Calculated properties

rev-vdW-DF2 predicts that solid Ni(tBu-dad)2 (molecular crystal, space group P21/c) has a mean Ni-N bond length of 1.888 Å, a shortest intermolecular C-H contact of 2.72 Å, a shortest intermolecular H-H contact of 2.22 Å and a shortest intermolecular C-C contact of 3.68 Å.